Simulation summary

formula	system	functional	max. Hirshfeld spin population per Me ligand	Hirshfeld spin population on the tetrahydrofuran ligand
gaseous GaMe3(thf)⁺	doublet, cation of: trimethyl(tetrahydrofuran)gallium	ωB97X-D3(BJ)	0.77	0.01